Calculations on the gas-phase protolysis SnH(CH3)3 + H2 → SnH2(CH3)2 + CH4 with ωB97X-D3(BJ) yield an interatomic distance R(Sn-H) of the newly created bond in the first product of 1.71 Å, a Mayer bond order of the new Sn-H bond in the first product of 0.94, a Hirshfeld charge q(Sn) in the first product of 0.43 e, a length of the newly formed H–C bond in the second product of 1.10 Å and a MBO(H–C) for the new bond in the second product of 1.00.